First-principles data

| Formula | Symmetry | System | Method | Remark | Result |
|---|---|---|---|---|---|
| O4 Ta1 Tl1 | #13 | - | SevenNet-l3i5+D3(BJ) (machine-learned potential) | - | shear modulus (Hill average) 45.64 GPa; Young's modulus (Hill average) 123.8 GPa; Poisson's ratio (Hill average) 0.357; longitudinal speed of sound in a polycrystal 4.627 km/s; transverse speed of sound in a polycrystal 2.185 km/s; elastic Debye temperature 311.2 K |
| Cu2 Pb1 S4 Zn1 | #121 | - | PET-OMat-S (machine-learned potential) | - | shear modulus (Hill average) 24.13 GPa; Young's modulus (Hill average) 64.24 GPa; Poisson's ratio (Hill average) 0.331; longitudinal speed of sound in a polycrystal 4.292 km/s; transverse speed of sound in a polycrystal 2.157 km/s; elastic Debye temperature 260.5 K |
| Ag7 Al1 | #2 | - | PET-MAD-S 1.6 (machine-learned potential) | - | shear modulus (Hill average) 24.32 GPa; Young's modulus (Hill average) 66.50 GPa; Poisson's ratio (Hill average) 0.367; longitudinal speed of sound in a polycrystal 3.499 km/s; transverse speed of sound in a polycrystal 1.602 km/s; elastic Debye temperature 208.5 K |
| Cd2 Sb2 Zn1 | #156 | keeping the Mg2ZnSb2 lattice | PET-MAD-S 1.6 (machine-learned potential) | - | shear modulus (Hill average) 14.49 GPa; Young's modulus (Hill average) 40.25 GPa; elastic constant C11 81.50 GPa; elastic constant C12 51.24 GPa; elastic constant C13 44.21 GPa; elastic constant C33 100.5 GPa |
| ZnAl2Te4 | P-42m | - | PBEsol | - | shear modulus (Hill average) 21.76 GPa; Young's modulus (Hill average) 54.83 GPa; elastic constant C11 56.33 GPa; elastic constant C12 32.74 GPa; elastic constant C13 27.02 GPa |
| ScTiCoZn | P4mm | - | MACE-MPA-0 (machine-learned potential) | - | shear modulus (Hill average) 41.28 GPa; Young's modulus (Hill average) 108.7 GPa; elastic constant C11 156.2 GPa; elastic constant C12 81.40 GPa; elastic constant C13 75.74 GPa; elastic constant C33 120.8 GPa |
| Mg5 Sc3 | #65 | - | PET-OMAD-S (machine-learned potential) | - | shear modulus (Hill average) 19.83 GPa; Young's modulus (Hill average) 51.67 GPa; Poisson's ratio (Hill average) 0.303; longitudinal speed of sound in a polycrystal 5.443 km/s; transverse speed of sound in a polycrystal 2.896 km/s; elastic Debye temperature 341.2 K |
| Ge4 Ni4 Ti3 | #71 | - | PET-OMat-S (machine-learned potential) | - | shear modulus (Hill average) 68.27 GPa; Young's modulus (Hill average) 178.3 GPa; Poisson's ratio (Hill average) 0.306; longitudinal speed of sound in a polycrystal 5.818 km/s; transverse speed of sound in a polycrystal 3.078 km/s; elastic Debye temperature 424.9 K |
| Fe1 Ga1 N1 V2 | #123 | - | PET-OMat-S (machine-learned potential) | doubtful: the cell is unstable against strain in DFT | shear modulus (Hill average) 47.08 GPa; Young's modulus (Hill average) 130.3 GPa; elastic constant C11 325.4 GPa; elastic constant C12 110.0 GPa; elastic constant C13 118.7 GPa; elastic constant C33 339.9 GPa |
| full-Heusler TiFe2Ge | - | - | PET-OMat-S (machine-learned potential) | - | shear modulus (Hill average) 126.0 GPa; Young's modulus (Hill average) 314.1 GPa; elastic constant C11 377.5 GPa; elastic constant C12 120.5 GPa; elastic constant C44 124.4 GPa; Poisson's ratio (Hill average) 0.246 |
| Al2 Ga1 Zr1 | #123 | - | MACE-MPA-0 (machine-learned potential) | - | shear modulus (Hill average) 57.61 GPa; Young's modulus (Hill average) 146.6 GPa; elastic constant C11 172.3 GPa; elastic constant C12 81.88 GPa; elastic constant C13 72.16 GPa; elastic constant C33 171.6 GPa |
| Cd6 Hg1 Te7 | #119 | - | Stillinger-Weber (force field) | - | shear modulus (Hill average) 19.07 GPa; Young's modulus (Hill average) 49.78 GPa; elastic constant C11 70.20 GPa; elastic constant C12 24.86 GPa; elastic constant C13 32.70 GPa; elastic constant C33 62.29 GPa |
| Sc4P3Bi | Pm-3m | - | SOGGA11 | - | shear modulus (Hill average) 51.57 GPa; Young's modulus (Hill average) 128.7 GPa; elastic constant C11 194.8 GPa; elastic constant C12 30.00 GPa; elastic constant C44 37.33 GPa; Poisson's ratio (Hill average) 0.247 |
| Zr3Au5 | P4/mmm | - | PET-OMat-S (machine-learned potential) | - | shear modulus (Hill average) 28.96 GPa; Young's modulus (Hill average) 81.12 GPa; elastic constant C11 150.2 GPa; elastic constant C12 142.1 GPa; elastic constant C13 112.5 GPa; elastic constant C33 186.9 GPa |
| NaBaSnNbO6 | F-43m | - | PBEsol | - | shear modulus (Hill average) 96.37 GPa; Young's modulus (Hill average) 243.0 GPa; elastic constant C11 329.4 GPa; elastic constant C12 89.45 GPa; elastic constant C44 83.22 GPa |
| Al4 As4 Ga1 P1 | #44 | keeping the InAl4PAs4 lattice | PBEsol | - | shear modulus (Hill average) 40.44 GPa; Young's modulus (Hill average) 99.50 GPa; Poisson's ratio (Hill average) 0.230; longitudinal speed of sound in a polycrystal 5.650 km/s; transverse speed of sound in a polycrystal 3.345 km/s |
| Cd1 Hg1 Mg2 Se4 | #121 | - | LDA | - | shear modulus (Hill average) 13.44 GPa; Young's modulus (Hill average) 37.25 GPa; elastic constant C11 67.35 GPa; elastic constant C12 51.21 GPa; elastic constant C13 48.82 GPa |
| Ca1 Cl4 Sn1 | #12 | - | rev-vdW-DF2 | - | shear modulus (Hill average) 9.05 GPa; Young's modulus (Hill average) 23.23 GPa; Poisson's ratio (Hill average) 0.283 |
| C8H10ClNO | #2 | - | rVV10 | - | shear modulus (Hill average) 6.57 GPa; Young's modulus (Hill average) 17.54 GPa; Poisson's ratio (Hill average) 0.336 |
| Cd4SnSe5 | R-3m | - | PET-OMat-S (machine-learned potential) | - | shear modulus (Hill average) 24.74 GPa; Young's modulus (Hill average) 64.65 GPa; elastic constant C11 88.94 GPa; elastic constant C12 37.63 GPa; elastic constant C13 41.02 GPa; elastic constant C33 83.57 GPa |
| Cd2 In1 Na1 Se4 | #121 | - | PET-OMAD-S+D3(BJ) (machine-learned potential) | - | shear modulus (Hill average) 8.61 GPa; Young's modulus (Hill average) 24.26 GPa; elastic constant C11 55.28 GPa; elastic constant C12 41.96 GPa; elastic constant C13 41.02 GPa; elastic constant C33 46.25 GPa |
| Ba2 Bi2 S7 | #74 | - | MACE-MPA-0 (machine-learned potential) | - | shear modulus (Hill average) 15.29 GPa; Young's modulus (Hill average) 41.46 GPa; Poisson's ratio (Hill average) 0.356; longitudinal speed of sound in a polycrystal 3.783 km/s; transverse speed of sound in a polycrystal 1.789 km/s; elastic Debye temperature 195.1 K |
| Pd2 Ru1 V1 | #123 | - | PET-OMat-S (machine-learned potential) | - | shear modulus (Hill average) 112.0 GPa; Young's modulus (Hill average) 285.8 GPa; elastic constant C11 318.4 GPa; elastic constant C12 190.4 GPa; elastic constant C13 140.3 GPa; elastic constant C33 338.2 GPa |
| NbIrSi | P-62m | - | MACE-MPA-0 (machine-learned potential) | - | shear modulus (Hill average) 106.3 GPa; Young's modulus (Hill average) 280.4 GPa; elastic constant C11 398.2 GPa; elastic constant C12 189.0 GPa; elastic constant C13 205.6 GPa; elastic constant C33 335.0 GPa |
| Mg1 Ru2 Ta1 | #225 | - | MACE-MPA-0 (machine-learned potential) | - | shear modulus (Hill average) 101.7 GPa; Young's modulus (Hill average) 263.6 GPa; elastic constant C11 388.6 GPa; elastic constant C12 128.9 GPa; elastic constant C44 86.29 GPa; Poisson's ratio (Hill average) 0.296 |
| Al3Te2Se2 | C2/m | - | PET-OMat-S (machine-learned potential) | - | shear modulus (Hill average) 28.97 GPa; Young's modulus (Hill average) 71.05 GPa; Poisson's ratio (Hill average) 0.226; longitudinal speed of sound in a polycrystal 4.104 km/s; transverse speed of sound in a polycrystal 2.441 km/s; elastic Debye temperature 278.5 K |
| Cr1 Fe4 Rh1 | #216 | - | PBEsol | doubtful | shear modulus (Hill average) 129.1 GPa; Young's modulus (Hill average) 319.3 GPa; elastic constant C11 344.9 GPa; elastic constant C12 130.6 GPa; elastic constant C44 146.3 GPa; Poisson's ratio (Hill average) 0.236 |
| Hg5 S1 Te5 Zn1 | #156 | - | Stillinger-Weber (force field) | - | shear modulus (Hill average) 16.30 GPa; Young's modulus (Hill average) 43.90 GPa; elastic constant C11 72.71 GPa; elastic constant C12 38.54 GPa; elastic constant C13 33.71 GPa; elastic constant C33 71.89 GPa |
| Pd5 Sr1 | #216 | - | PET-OMat-S (machine-learned potential) | - | shear modulus (Hill average) 30.33 GPa; Young's modulus (Hill average) 82.91 GPa; elastic constant C11 143.5 GPa; elastic constant C12 84.14 GPa; elastic constant C44 30.77 GPa; Poisson's ratio (Hill average) 0.367 |
| FePbSi | Ima2 | - | MACE-MPA-0 (machine-learned potential) | not the ground state | shear modulus (Hill average) 33.07 GPa; Young's modulus (Hill average) 88.23 GPa; Poisson's ratio (Hill average) 0.334; longitudinal speed of sound in a polycrystal 3.774 km/s; transverse speed of sound in a polycrystal 1.883 km/s; elastic Debye temperature 243.3 K |
| alpha-triphosphorus pentanitride | #15 | - | PBEsol | - | shear modulus (Hill average) 85.04 GPa; Young's modulus (Hill average) 211.9 GPa; Poisson's ratio (Hill average) 0.246; longitudinal speed of sound in a polycrystal 9.619 km/s; transverse speed of sound in a polycrystal 5.582 km/s |
| N2 S1 Ti2 | #164 | - | HSE06 | - | shear modulus (Hill average) 90.73 GPa; Young's modulus (Hill average) 234.5 GPa; elastic constant C11 307.1 GPa; elastic constant C12 147.0 GPa; elastic constant C13 117.0 GPa; elastic constant C33 316.1 GPa |